r²SCAN run on h-BN, Al substitutional on B adjacent to a N antisite on the B site, at the measured lattice, charge 0 (remark: such values missed their lab check) finished: initial-state N 1s core-level binding energy shift relative to the pristine crystal for an atom 3.0 Å from the defect center = 1.43 eV
r²SCAN run on 2H-AlN, Zr substitutional on Al adjacent to a vacancy on the N sublattice, charge -2 (remark: such values missed their lab check) finished: initial-state N 1s core-level binding energy shift relative to the pristine crystal for an atom 2.6 Å from the defect center = -1.14 eV, ΔE_B(N 1s) relative to the perfect crystal (initial state, mean of 2 atoms 2.7 Å from the defect centre) = -1.13 eV, initial-state N 1s core-level binding energy shift relative to the pristine crystal for an atom 2.9 Å from the defect center = -0.68 eV, ΔE_B(N 1s) relative to the perfect crystal (initial state, mean of 4 atoms 3.3 Å from the defect centre) = -1.25 eV, ΔE_B(N 1s) relative to the perfect crystal (initial state, mean of 2 atoms 3.6 Å from the defect centre) = -1.00 eV, ΔE_B(N 1s) relative to the perfect crystal (initial state, mean of 2 atoms 3.8 Å from the defect centre) = -0.83 eV
r²SCAN run on wurtzite GaN (P63mc), As on N's site next to Li on Ga's site, charge -2 (remark: such values missed their lab check) finished: ΔE_B(N 1s) relative to the perfect crystal (initial state, mean of 3 atoms 2.4 Å from the defect centre) = -1.94 eV, initial-state N 1s core-level binding energy shift relative to the pristine crystal for an atom 3.7 Å from the defect center = -0.68 eV